Computed values

compound  space group  system  theory  result
Sr2In2S5  P-3m1  -  r2SCAN+rVV10  lattice thermal conductivity along the most conductive direction at room temperature (dispersion-corrected r2SCAN) 7.1 W/m·K
SrNi3Ga2  P6/mmm  -  r2SCAN  E_f -0.4 eV per atom
TaV2C  Cmcm  -  the bands' velocities (r2SCAN, with PBEsol's spin-orbit correction)  r2SCAN plasma energy including any spin-orbit correction 3.90 eV
Zr3Cu4Si2  P-62m  -  r2SCAN  r2SCAN resistivity of a square wire of width 8 nm at room temperature, including any spin-orbit correction 94.9 micro-ohm cm; τ_Drude (300 K, r2SCAN, SOC-corrected where applicable) 13.7 fs; phonon-limited resistivity at 77 K from the Ziman formula (r2SCAN, including any spin-orbit correction) 10.67 micro-ohm cm; ħω_p (r²SCAN) 2.15 eV; phonon-limited TCR at room temperature (r2SCAN, including any SOC correction) 0.374 % per K; maximum-to-minimum directional resistivity ratio from r2SCAN with any spin-orbit coupling correction 1.23
Pt2CuAl  P4/mmm  -  r2SCAN with the coupling to phonons  r2SCAN Sommerfeld coefficient 1.95 mJ/(mol K²)
Sc3Cu2Ga  P-3m1  (10-13)-oriented surface  r2SCAN  vacuum work function 3.5 eV
Sc2C (discandium carbide)  P-3m1  -  r2SCAN  calculated density 3.13 g/cm³; decomposition energy ΔEd (compound minus competing phases) 26 meV/atom; cohesive energy per atom 5.78 eV per atom; density of states at the Fermi level 0.44 per eV per atom
olivine-type CaMnSiO4  -  -  r2SCAN+U  mean atomic volume 13 Å^3/atom